polar orthorhombic (Pca21) HfO2 with La on 6.25% of the cation sites and Nb on 6.25% of the cation sites, (001) film at +2% biaxial strain, one quasi-random Hf28La2Nb2O64 cell, single domain, axis 1 the long one and 3 along the polarization as counted from fluorite by PBEsol (remark: not checked against measurements) → elastic stiffness C44 79 GPa, elastic stiffness C55 57 GPa, elastic stiffness C66 93 GPa
polar orthorhombic (Pca21) Hf0.5Zr0.5O2 with Lu on 12.5% of the cation sites and Ta on 12.5% of the cation sites, stress-free, one quasi-random Hf12Zr12Lu4Ta4O64 cell, single domain, axis 1 the long one and 3 along the polarization as counted from fluorite by HSE06 (remark: not checked against measurements) → elastic stiffness C44 91 GPa, elastic stiffness C55 80 GPa, elastic stiffness C66 123 GPa
Er-doped polar orthorhombic HfO2 (Pca2₁) with Er on 6.25% of cation sites and charge-compensating vacancies on 1.56% of O sites, (111) film at +2% biaxial strain, one quasi-random Hf30Er2O63 cell, single domain, axis 1 the long one and 3 along the polarization as counted from fluorite by LDA (remark: not checked against measurements) → elastic stiffness C44 82 GPa, elastic stiffness C55 68 GPa, elastic stiffness C66 109 GPa
Cr-doped polar orthorhombic Hf0.5Zr0.5O2 (Pca2₁) with Cr on 12.5% of cation sites and charge-compensating vacancies on 3.12% of O sites, stress-free, one quasi-random Hf14Zr14Cr4O62 cell, single domain, axis 1 the long one and 3 along the polarization as counted from fluorite by LDA (remark: not checked against measurements) → elastic stiffness C44 82 GPa, elastic stiffness C55 72 GPa, elastic stiffness C66 117 GPa
orthorhombic Pca2_1 Hf0.5Zr0.5O2 with Al and Ce on 6.25% and 3.12% of the cation sites and compensating V_O on 1.56% of the O sites, stress-free, one quasi-random Zr15Hf14Al2CeO63 cell, single domain, axis 1 the long one and 3 along the polarization as counted from fluorite by HSE06 (remark: not checked against measurements) → elastic stiffness C44 83 GPa, elastic stiffness C55 60 GPa, elastic stiffness C66 105 GPa
orthorhombic Pca2_1 Hf0.5Zr0.5O2 with Y and Ga on 6.25% and 6.25% of the cation sites and compensating V_O on 3.12% of the O sites, stress-free, one quasi-random Hf14Zr14Y2Ga2O62 cell, single domain, axis 1 the long one and 3 along the polarization as counted from fluorite by r²SCAN (remark: not checked against measurements) → elastic stiffness C44 74 GPa, elastic stiffness C55 58 GPa, elastic stiffness C66 91 GPa
Ca-doped polar orthorhombic HfO2 (Pca2₁) with Ca on 3.12% of cation sites and charge-compensating vacancies on 1.56% of O sites, (001) film at +3% biaxial strain, one quasi-random Hf31CaO63 cell, single domain, axis 1 the long one and 3 along the polarization as counted from fluorite by PBEsol (remark: not checked against measurements) → elastic stiffness C44 76 GPa, elastic stiffness C55 39 GPa, elastic stiffness C66 85 GPa
Sm-doped polar orthorhombic HfO2 (Pca2₁) with Sm on 12.5% of cation sites and charge-compensating vacancies on 3.12% of O sites, stress-free, one quasi-random Hf28Sm4O62 cell, single domain, axis 1 the long one and 3 along the polarization as counted from fluorite by PBEsol (remark: not checked against measurements) → elastic stiffness C44 74 GPa, elastic stiffness C55 54 GPa, elastic stiffness C66 98 GPa
germanium-doped Hf0.5Zr0.5O2 in the polar Pca2_1 phase, Ge on 6.25% of cation sites, (111) film at +2% biaxial strain, one quasi-random Hf15Zr15Ge2O64 cell, single domain, axis 1 the long one and 3 along the polarization as counted from fluorite by PBEsol (remark: not checked against measurements) → elastic stiffness C44 74 GPa, elastic stiffness C55 24 GPa, elastic stiffness C66 84 GPa
polar orthorhombic (Pca21) Hf0.5Zr0.5O2 with Al on 6.25% of the cation sites, Sc on 6.25% of the cation sites and compensating vacancies on 3.12% of the O sites, stress-free, one quasi-random Hf14Zr14Al2Sc2O62 cell, single domain, axis 1 the long one and 3 along the polarization as counted from fluorite by r²SCAN (remark: not checked against measurements; a more distorted form of the stress-free polar phase is lower) → elastic stiffness C44 66 GPa, elastic stiffness C55 46 GPa, elastic stiffness C66 95 GPa
polar orthorhombic HfO2 (Pca2₁) with N on 9.38% of anion sites, charge-compensated by vacancies on 4.69% of O sites, stress-free, Hf32O55N6 cell, single domain, axis 1 the long one and 3 along the polarization as counted from fluorite by PBEsol (remark: not checked against measurements) → elastic stiffness C44 74 GPa, elastic stiffness C55 71 GPa, elastic stiffness C66 100 GPa
polar orthorhombic (Pca21) Hf0.5Zr0.5O2, (001) film at -1% biaxial strain, one quasi-random Hf16Zr16O64 cell, single domain, axis 1 the long one and 3 along the polarization as counted from fluorite by r²SCAN (remark: not checked against measurements) → elastic stiffness C44 94 GPa, elastic stiffness C55 96 GPa, elastic stiffness C66 140 GPa
polar orthorhombic (Pca21) Hf0.5Zr0.5O2 with Ba on 3.12% of the cation sites and compensating vacancies on 1.56% of the O sites, (001) film at +3% biaxial strain, one quasi-random Zr16Hf15BaO63 cell, single domain, axis 1 the long one and 3 along the polarization as counted from fluorite by LDA (remark: not checked against measurements) → elastic stiffness C44 80 GPa, elastic stiffness C55 62 GPa, elastic stiffness C66 91 GPa
La-doped polar orthorhombic HfO2 (Pca2₁) with La on 6.25% of cation sites and charge-compensating vacancies on 1.56% of O sites, stress-free, one quasi-random Hf30La2O63 cell, single domain, axis 1 the long one and 3 along the polarization as counted from fluorite by r2SCAN+rVV10 (remark: not checked against measurements) → elastic stiffness C44 92 GPa, elastic stiffness C55 85 GPa, elastic stiffness C66 120 GPa
Al-doped polar orthorhombic HfO2 (Pca2₁) with Al on 6.25% of cation sites and charge-compensating vacancies on 1.56% of O sites, (111) film at -1% biaxial strain, one quasi-random Hf30Al2O63 cell, single domain, axis 1 the long one and 3 along the polarization as counted from fluorite by r²SCAN (remark: not checked against measurements) → elastic stiffness C44 78 GPa, elastic stiffness C55 57 GPa, elastic stiffness C66 105 GPa
oxygen-deficient ferroelectric o-phase Hf0.5Zr0.5O2 (Pca2_1), uncompensated, O-site vacancy fraction 1.56%, (001) film at 0% biaxial strain, one quasi-random Hf16Zr16O63 cell, single domain, axis 1 the long one and 3 along the polarization as counted from fluorite by r2SCAN+rVV10 (remark: not checked against measurements) → elastic stiffness C44 93 GPa, elastic stiffness C55 95 GPa, elastic stiffness C66 134 GPa
Er-doped polar orthorhombic Hf0.5Zr0.5O2 (Pca2₁) with Er on 6.25% of cation sites and charge-compensating vacancies on 1.56% of O sites, stress-free, one quasi-random Hf15Zr15Er2O63 cell, single domain, axis 1 the long one and 3 along the polarization as counted from fluorite by PBEsol (remark: not checked against measurements) → elastic stiffness C44 81 GPa, elastic stiffness C55 78 GPa, elastic stiffness C66 113 GPa
polar orthorhombic (Pca21) ZrO2 with Ge on 6.25% of the cation sites, (001) film at -1% biaxial strain, one quasi-random Zr30Ge2O64 cell, single domain, axis 1 the long one and 3 along the polarization as counted from fluorite by LDA (remark: not checked against measurements) → elastic stiffness C44 82 GPa, elastic stiffness C55 82 GPa, elastic stiffness C66 124 GPa
polar orthorhombic (Pca21) ZrO2, (111) film at -3% biaxial strain, single domain, axis 1 the long one and 3 along the polarization as counted from fluorite by r²SCAN (remark: not checked against measurements) → elastic stiffness C44 90 GPa, elastic stiffness C55 96 GPa, elastic stiffness C66 135 GPa
polar orthorhombic HfO2 with both Si substitution (6.25% of cation sites) and uncompensated O-site vacancies (1.56% of O sites), stress-free, one quasi-random Hf30Si2O63 cell, single domain, axis 1 the long one and 3 along the polarization as counted from fluorite by r2SCAN+rVV10 (remark: not checked against measurements) → elastic stiffness C44 90 GPa, elastic stiffness C55 65 GPa, elastic stiffness C66 110 GPa
polar o-HfO2 co-doped with cation-site Sc (3.12%) and anion-site H (1.56%), stress-free, one quasi-random Hf31ScO63H cell, single domain, axis 1 the long one and 3 along the polarization as counted from fluorite by LDA (remark: not checked against measurements) → elastic stiffness C44 94 GPa, elastic stiffness C55 100 GPa, elastic stiffness C66 140 GPa
silicon-doped Hf0.5Zr0.5O2 in the polar Pca2_1 phase, Si on 6.25% of cation sites, (001) film at -2% biaxial strain, one quasi-random Hf15Zr15Si2O64 cell, single domain, axis 1 the long one and 3 along the polarization as counted from fluorite by PBEsol (remark: not checked against measurements) → elastic stiffness C44 81 GPa, elastic stiffness C55 66 GPa, elastic stiffness C66 117 GPa
Zn-doped polar orthorhombic Hf0.5Zr0.5O2 (Pca2₁) with Zn on 3.12% of cation sites and charge-compensating vacancies on 1.56% of O sites, (111) film at -2% biaxial strain, one quasi-random Zr16Hf15ZnO63 cell, single domain, axis 1 the long one and 3 along the polarization as counted from fluorite by LDA (remark: not checked against measurements) → elastic stiffness C44 85 GPa, elastic stiffness C55 93 GPa, elastic stiffness C66 130 GPa
Mg-doped polar orthorhombic ZrO2 (Pca2₁) with Mg on 3.12% of cation sites and charge-compensating vacancies on 1.56% of O sites, (001) film at +3% biaxial strain, one quasi-random Zr31MgO63 cell, single domain, axis 1 the long one and 3 along the polarization as counted from fluorite by r2SCAN+rVV10 (remark: not checked against measurements) → elastic stiffness C44 71 GPa, elastic stiffness C55 44 GPa, elastic stiffness C66 77 GPa
Zn-doped polar orthorhombic ZrO2 (Pca2₁) with Zn on 3.12% of cation sites and charge-compensating vacancies on 1.56% of O sites, (111) film at 0% biaxial strain, one quasi-random Zr31ZnO63 cell, single domain, axis 1 the long one and 3 along the polarization as counted from fluorite by PBEsol (remark: not checked against measurements) → elastic stiffness C44 74 GPa, elastic stiffness C55 74 GPa, elastic stiffness C66 107 GPa
polar orthorhombic (Pca21) Hf0.5Zr0.5O2 with La on 6.25% of the cation sites and Ta on 6.25% of the cation sites, stress-free, one quasi-random Hf14Zr14La2Ta2O64 cell, single domain, axis 1 the long one and 3 along the polarization as counted from fluorite by LDA (remark: not checked against measurements) → elastic stiffness C44 86 GPa, elastic stiffness C55 89 GPa, elastic stiffness C66 127 GPa
tin-doped Hf0.5Zr0.5O2 in the polar Pca2_1 phase, Sn on 6.25% of cation sites, stress-free, one quasi-random Hf15Zr15Sn2O64 cell, single domain, axis 1 the long one and 3 along the polarization as counted from fluorite by PBEsol (remark: not checked against measurements) → elastic stiffness C44 86 GPa, elastic stiffness C55 82 GPa, elastic stiffness C66 124 GPa
polar o-HfO2 co-doped with cation-site Nb (3.12%) and anion-site N (1.56%), stress-free, one quasi-random Hf31NbO63N cell, single domain, axis 1 the long one and 3 along the polarization as counted from fluorite by r2SCAN+rVV10 (remark: not checked against measurements) → elastic stiffness C44 98 GPa, elastic stiffness C55 99 GPa, elastic stiffness C66 141 GPa
polar orthorhombic (Pca21) Hf0.5Zr0.5O2 with Sc on 12.5% of the cation sites and compensating vacancies on 3.12% of the O sites, (111) film at +2% biaxial strain, one quasi-random Hf14Zr14Sc4O62 cell, single domain, axis 1 the long one and 3 along the polarization as counted from fluorite by r²SCAN (remark: not checked against measurements; the polar phase is strongly distorted) → elastic stiffness C44 36 GPa, elastic stiffness C55 24 GPa, elastic stiffness C66 50 GPa
polar o-ZrO2 co-doped with cation-site Ta (6.25%) and anion-site N (3.12%), stress-free, one quasi-random Zr30Ta2O62N2 cell, single domain, axis 1 the long one and 3 along the polarization as counted from fluorite by PBEsol (remark: not checked against measurements) → elastic stiffness C44 82 GPa, elastic stiffness C55 84 GPa, elastic stiffness C66 120 GPa
silicon-doped HfO2 in the polar Pca2_1 phase, Si on 6.25% of cation sites, (001) film at 0% biaxial strain, one quasi-random Hf30Si2O64 cell, single domain, axis 1 the long one and 3 along the polarization as counted from fluorite by r²SCAN (remark: not checked against measurements) → elastic stiffness C44 87 GPa, elastic stiffness C55 34 GPa, elastic stiffness C66 99 GPa
polar orthorhombic (Pca21) Hf0.5Zr0.5O2 with Sm on 18.8% of the cation sites and compensating vacancies on 4.69% of the O sites, stress-free, one quasi-random Hf13Zr13Sm6O61 cell, single domain, axis 1 the long one and 3 along the polarization as counted from fluorite by HSE06 (remark: not checked against measurements; the polar phase is strongly distorted; a more distorted form of the stress-free polar phase is lower) → elastic stiffness C44 64 GPa, elastic stiffness C55 61 GPa, elastic stiffness C66 76 GPa